Computed values

* (0001) face of beta-Si3N4 carrying 6.0 NH2 and 6.0 NH groups per square nanometer, etch step (*N)2(*NH)SiF + HF(g) → (*N)2SiF2···*NH2 (HF adding across the Si-N back bond (to *NH); biaxially strained by +2%), A_cell = 1.56 nm²: r2SCAN+rVV10 (remark: this method missed its lab check on barriers) activation energy Ea with respect to the adsorbed reactant state 0.99 eV, energy of the transition state with respect to the infinitely separated reactants 0.47 eV, backward barrier 0.41 eV
* otherwise H-covered Si(001)-2×1, with one Ga atom in the nearest like top site that isn't bonded to the site, reaction SiHCl3(g) → SiHCl2* + Cl* (dissociative adsorption) at the two atoms of one dimer (bare Si and bare Si), no H on Ga, 2.36 nm² cell: rev-vdW-DF2//r2SCAN+rVV10 (remark: r2SCAN+rVV10 missed its lab check on barriers) energy barrier measured from the adsorbed state 0.23 eV, ETS − E(separated reactants) -0.23 eV, reverse activation barrier Ea(rev) 2.06 eV, Ea,overall (largest energy increase from any state to a later one) 0.23 eV
* otherwise adsorbate-free Si(111)-2×2 with adatoms, reaction H* + H* → H2(g) (recombinative desorption) at an adatom and the nearest rest atom (Ge-H and Ge-H), in-plane supercell area 1.54 nm²: rev-vdW-DF2//r2SCAN+rVV10 (remark: r2SCAN+rVV10 missed its lab check on barriers; its electronic state is in doubt) energy barrier 1.77 eV, reverse barrier from the adsorbed products 0.74 eV
* clean TiN(100) surface, reaction C6H9* + H2O → hexyne + OH* at a full inhibitor layer of 3-hexyne (bound by hexyne → C6H9* + ½ H2; 2.8 per nm²), in-plane cell area 1.78 nm²: rev-vdW-DF2//r2SCAN+rVV10 (remark: r2SCAN+rVV10 missed its lab check on layers' densities and losses) reaction barrier from the adsorbed state 0.52 eV, energy of the transition state with respect to the separated reactants -0.47 eV, ΔEr for forming the adsorbed products from the non-interacting reactants -1.30 eV, reaction energy to the fully separated products, referenced to the separated reactants -0.23 eV, gaseous product desorption energy 1.07 eV
* Mo (110), bare, reaction [C4H9O3P]H* + MoO2Cl2 → [C4H9O3P]MoO2Cl* + HCl at a full inhibitor layer of butylphosphonic acid (bound by BuPO3H2 → PC4H10O3* + ½ H2; 5.9 per nm²), less one molecule per cell,, in-plane cell area 1.54 nm²: r2SCAN+rVV10 (remark: not checked against measurements; from a constrained structure, not a true saddle; the adsorbed precursor is ionized, so this holds only at about one per cell; the reference layer relaxed to a lower form) reaction barrier from the adsorbed state 2.13 eV
* H-covered AlN(0001)-2×2 with N adatoms, reaction H* + H* → H2(g) (recombinative desorption) at an adatom and the nearest rest atom (N-H and Al-H), A_cell = 1.00 nm²: rev-vdW-DF2//r2SCAN+rVV10 (remark: r2SCAN+rVV10 missed its lab check on barriers) energy barrier 2.80 eV, reverse barrier from the adsorbed products 0.17 eV
* clean (101) face of anatase-phase TiO2, etch step *Ti + *OH + HBr(g) → *Ti-Br + H2O(g) (HBr turning OH into H2O; once the site has reacted with 1 HBr), A_cell = 1.16 nm²: HSE06-D3(BJ)//r2SCAN+rVV10 (remark: not checked against measurements; the barrier may be largely the molecule's release from another site) activation energy Ea with respect to the adsorbed reactant state 0.58 eV, energy of the transition state with respect to the infinitely separated reactants -0.22 eV, reverse barrier from the adsorbed products 0.60 eV, effective activation energy Ea,eff (largest rise from any state to any subsequent state, desorption included) 0.71 eV
* Si(100)-(2×1):H with one H on each dimer atom, etch step (*Ge)(*Si)(*SiH)SiF + HF(g) + H2O(g) → (*Ge)(*Si)SiF2 + *SiH2 + H2O(g) (HF breaking the Si-Si dimer bond, with H2O as the proton's relay; Ge in place of one of the site's Si neighbours), 1.18 nm² slab cell: r2SCAN+rVV10 (remark: this method missed its lab check on barriers) energy barrier from the adsorbed state 1.00 eV, ETS − E_separated reactants 0.17 eV, reverse barrier from the adsorbed products 1.99 eV
* bare α-quartz SiO2(0001), closed by siloxane bridges, reaction SiMe3(NMe2) → SiMe3* + NMe2* (dissociative adsorption), 1.44 nm² cell: RPBE//r2SCAN+rVV10 (remark: r2SCAN+rVV10 missed its lab check on barriers; may be largely strain) energy barrier measured from the adsorbed state 4.10 eV, ETS − E(separated reactants) 4.47 eV, reverse activation barrier Ea(rev) 0.13 eV, Ea,overall (largest energy increase from any state to a later one) 4.47 eV
* Pt (111), bare, reaction Mo(NtBu)2(NMe2)2 → C12H29MoN4* + H* (by C-H scission; Mo(NtBu)2(NMe2)2 = bis(tert-butylimido)bis(dimethylamido)molybdenum), in-plane cell area 1.07 nm²: rev-vdW-DF2//r2SCAN+rVV10 (remark: r2SCAN+rVV10 missed its lab check on barriers; its electronic state is in doubt) reaction barrier from the adsorbed state 0.72 eV, energy of the transition state with respect to the separated reactants -2.24 eV
* non-crystalline Al2O3 with 7.2 surface OH groups per square nanometer, reaction O-[C3H9Si]* + Mo(NtBu)2(NMe2)2 → O-Mo(NtBu)2(NMe2)* + [C3H9Si]NMe2 (Mo(NtBu)2(NMe2)2 = bis(tert-butylimido)bis(dimethylamido)molybdenum) at a full inhibitor layer of (dimethylamino)trimethylsilane (bound by SiMe3(NMe2) + H* → SiC3H9* + C2H7N; 2.7 per nm²), in-plane cell area 1.11 nm²: HSE06-D3(BJ)//r2SCAN+rVV10 (remark: not checked against measurements; crowded by its periodic images; one patch of a glass that a learned potential made; the slab has a lower form) reaction barrier from the adsorbed state 2.42 eV
* non-crystalline Ta2O5 with 4.7 surface OH groups per square nanometer, reaction C5H13O2Si* + H2O → C5H14O3Si + H* at a full inhibitor layer of trimethoxy(propyl)silane (bound by Si(nPr)(OMe)3 + H* → SiC5H13O2* + CH4O; 1.6 per nm²), in-plane cell area 1.27 nm²: HSE06-D3(BJ)//r2SCAN+rVV10 (remark: r2SCAN+rVV10 missed its lab check on layers' densities and losses; one patch of a glass that a learned potential made; other bonds change too; the slab has a lower form) reaction barrier from the adsorbed state 2.66 eV, energy of the transition state with respect to the separated reactants 2.14 eV, ΔEr for forming the adsorbed products from the non-interacting reactants -0.08 eV, reaction energy to the fully separated products, referenced to the separated reactants 1.69 eV, gaseous product desorption energy 1.77 eV
* fluorine-terminated m-HfO2(-111) with a F surface density of 18.3 nm⁻², etch step *HfF5 + *O + HF(g) + HF(g) → *HfF5-F + *O-H + HF(g) (HF splitting its H-F bond over HfF5 and O, with a second HF as the proton's relay), 1.31 nm² slab cell: rev-vdW-DF2//r2SCAN+rVV10 (remark: not checked against measurements; other bonds change too; the barrier may be largely the molecule's release from another site; the surface is metastable, as it has a lower form) energy barrier from the adsorbed state 1.16 eV, ETS − E_separated reactants -0.06 eV, Ea,overall (largest rise from any state to a later one, incl. desorption) 1.52 eV
* 4H-SiC(0001) with bilayer steps and an adsorbed H layer, reaction SiH4(g) + H* → SiH3* + H2(g) (exchange with a surface group; the molecule's Si atom gives one of its own H atoms to the leaving group, and takes the surface's) at a surface C atom at a step's edge, in-plane supercell area 2.62 nm²: HSE06-D3(BJ)//r2SCAN+rVV10 (remark: not checked against measurements; a higher saddle may lie on the way; the saddle covers only a later part of the step) energy barrier measured from the adsorbed state 3.31 eV, ETS − E(separated reactants) 3.01 eV, reverse barrier from the adsorbed products 2.82 eV, Ea,overall incl. desorption (largest energy increase from any state to a later one) 3.31 eV
* Ru (0001), bare, reaction benzotriazole → C6H5N3* (with its ring open), in-plane cell area 1.01 nm²: rev-vdW-DF2//r2SCAN+rVV10 (remark: r2SCAN+rVV10 missed its lab check on barriers) reaction barrier from the adsorbed state 0.16 eV, energy of the transition state with respect to the separated reactants -2.57 eV
* β-phase Ga2O3(010) surface after hydroxylation, with areal densities of 5.8 nm⁻² for terminal OH and 5.8 nm⁻² for bridging OH, reaction O-H* + InCp → O-In* + CpH (first ligand exchange), in-plane supercell area 1.37 nm²: r2SCAN+rVV10 (remark: this method missed its lab check on barriers) energy barrier measured from the adsorbed state 0.65 eV, ETS − E(separated reactants) -0.07 eV, reverse barrier from the adsorbed products 0.91 eV, Ea,overall incl. desorption (largest energy increase from any state to a later one) 0.65 eV
* Nb(110) with 4.9 Cl/nm² on the terrace, etch step *NbOCl2 + *Cl → NbOCl3(g) (the Nb is an adatom, and takes Cl from the terrace), 1.23 nm² slab cell: rev-vdW-DF2//r2SCAN+rVV10 (remark: not checked against measurements; the initial surface has a lower form) reaction barrier 0.13 eV
* amorphous SiBCN with 8% H (modelled as Si28B24N54C8H10), reaction Si-C + NH3 → Si-NH2 + H-C of one molecule with one Si-C bond, mean over 3 typical bonds: PBE0-D3(BJ) on r2SCAN+rVV10 geometries (remark: barely checked against measurements; the glass is a bond-switching model; this glass's gap and easiest reactions may be those of defects; probably about 0.2 eV too low, to judge by coupled cluster on molecules; many such bonds gave no path; at some sites the attacked bond doesn't fully break; the search may have missed a lower form; at some sites a higher saddle may lie on the way; at some sites the H passes by way of another atom; at some sites it includes the molecule's move from another atom, where it may react more easily) activation energy Ea from the lowest-energy pre-reaction state at the bond 2.78 eV
* bixbyite Y2O3(111) with a bridging hydroxyl coverage of 3.1 OH/nm², reaction O-H* + SiMe3(NMe2) → O-SiMe3* + HNMe2 (first ligand exchange), in-plane supercell area 1.94 nm²: r2SCAN+rVV10 (remark: this method missed its lab check on barriers) energy barrier measured from the adsorbed state 0.99 eV, ETS − E(separated reactants) 0.15 eV, reverse barrier from the adsorbed products 2.25 eV, Ea,overall incl. desorption (largest energy increase from any state to a later one) 0.99 eV
* Al(111) with 3.6 F per nm² on its terrace, etch step *AlF + *F → AlF2(g) (the Al is an adatom, and takes F from the terrace), 1.10 nm² cell: r2SCAN+rVV10 (remark: not checked against measurements; a lower path may exist; the saddle may be that of another motion) reaction barrier 0.18 eV, reverse barrier from the adsorbed products 0.69 eV
* bare W(110), reaction C7H5O* + H2 → benzaldehyde + H* at a full inhibitor layer of benzaldehyde (bound by benzaldehyde → C7H5O* + ½ H2; 2.0 per nm²), 1.48 nm² cell: r2SCAN+rVV10 (remark: this method missed its lab check on layers' densities and losses; a lower path may exist) reaction barrier from the adsorbed state 0.58 eV, energy of the transition state with respect to the separated reactants 0.46 eV, highest energy barrier from a minimum lying on the path itself 0.94 eV
* clean Ge(001) 2×1, reaction SiH4(g) → SiH3* + H* (dissociative adsorption) at the two atoms of one dimer (bare Ge and bare Ge), in-plane supercell area 2.56 nm²: r2SCAN+rVV10 (remark: this method missed its lab check on barriers) energy barrier measured from the adsorbed state 0.57 eV, ETS − E(separated reactants) 0.20 eV, reverse activation barrier Ea(rev) 1.74 eV, Ea,overall (largest energy increase from any state to a later one) 0.57 eV
* Cu (111), bare, reaction benzotriazole → C6H4N3* + H* (by C-H scission), in-plane cell area 0.88 nm²: RPBE//r2SCAN+rVV10 (remark: r2SCAN+rVV10 missed its lab check on barriers) reaction barrier from the adsorbed state 1.16 eV, energy of the transition state with respect to the separated reactants 1.63 eV
* clean Ge(001) 2×1, reaction SiH3CH3(g) → SiH2CH3* + H* (dissociative adsorption; SiH2CH3 goes to the Ga atom and H to the Ge atom) at the two atoms of one dimer (bare Ge and bare Ga), in-plane supercell area 2.56 nm²: RPBE//r2SCAN+rVV10 (remark: r2SCAN+rVV10 missed its lab check on barriers; one fragment hasn't reached its own site) energy barrier measured from the adsorbed state 0.78 eV, ETS − E(separated reactants) 0.92 eV, Ea,overall (largest energy increase from any state to a later one) 0.92 eV
* borophosphosilicate glass with three B and two P to 14 Si (modelled as Si28B6P4O75), reaction P-O + NH3 → P-NH2 + H-O of one molecule with one P-O bond, at one 1.58 Å bond picked for a low transition state and for a low product, with the attacked P bonded to 4 O, and the leaving O to 1 P and 1 Si at an angle of 122° to the bond: r2SCAN on r2SCAN+rVV10 geometries (remark: barely checked against measurements; the glass is a bond-switching model; other bonds change too; probably about 0.2 eV too low, to judge by coupled cluster on molecules; includes the molecule's move from another atom, where it may react more easily) activation energy Ea from the lowest-energy pre-reaction state at the bond 1.95 eV
* hydroxylated ZrO2 (monoclinic) (-111), 4.5 bridging OH/nm^2, reaction O-H* + MoO2Cl2 → O-MoO2Cl* + HCl (first ligand exchange), in-plane supercell area 1.33 nm²: RPBE//r2SCAN+rVV10 (remark: r2SCAN+rVV10 missed its lab check on barriers) energy barrier measured from the adsorbed state 0.14 eV, ETS − E(separated reactants) -0.37 eV, reverse barrier from the adsorbed products 0.41 eV, Ea,overall incl. desorption (largest energy increase from any state to a later one) 0.14 eV
* hydroxylated wurtzite ZnO(0001) with 5.6×10¹⁴ cm⁻² bridging OH groups, reaction OH* + MeSO3H → O3SMe* + H2O (surface group's replacement), in-plane supercell area 1.08 nm²: r2SCAN+rVV10 (remark: not checked against measurements; no saddle was found; the polar slab has an unscreened field; the product isn't quite the equation's) activation energy from the start of the reaction path 0.00 eV, Ea,overall incl. desorption (largest energy increase from any state to a later one) 1.23 eV
* clean GaN(10-10) surface, reaction In(CH3)3(g) → In(CH3)2* + CH3* (dissociative adsorption; In(CH3)2 goes to the N atom and CH3 to the Ga atom) at two bonded surface atoms (bare Ga and bare N), in-plane supercell area 1.32 nm²: r2SCAN+rVV10 (remark: this method missed its lab check on barriers; no saddle was found; the barrier from the intact adsorbed state is unknown) activation energy from the start of the reaction path 0.00 eV
* clean (010)-oriented α-MoO3 slab, ligand transfer O* + BF3 → O-BF2* + F*, which hands F to a top Mo atom (originally bonded to 6 O), 1.29 nm² slab cell: HSE06-D3(BJ)//r2SCAN+rVV10 (remark: not checked against measurements; a structure isn't fully relaxed; no saddle was found; the slab may be too thin) energy barrier from the adsorbed state 0.65 eV, Ea,overall (largest rise from any state to a later one) 0.65 eV
* (100)-oriented β-ZrF4 surface, ligand transfer F* + Sn(acac)2 → acac* + SnF(acac), which hands acac to a top Zr atom (originally bonded to 6 F), 1.54 nm² slab cell: r2SCAN+rVV10 (remark: this method missed its lab check on barriers; a lower path may exist) energy barrier from the adsorbed state 0.02 eV, ETS − E_separated reactants -1.75 eV, reverse barrier from the adsorbed products 1.13 eV, Ea,overall (largest rise from any state to a later one, incl. desorption) 1.66 eV
* amorphous Si2N2O, reaction Si-N + H2O → Si-OH + H-N of one molecule with one Si-N bond, mean over 3 typical bonds: r2SCAN on r2SCAN+rVV10 geometries (remark: barely checked against measurements; a learned potential made the glass; probably about 0.2 eV too low, to judge by coupled cluster on molecules; at some sites the attacked bond doesn't fully break; at some sites it includes the molecule's move from another atom, where it may react more easily) activation energy Ea from the lowest-energy pre-reaction state at the bond 2.36 eV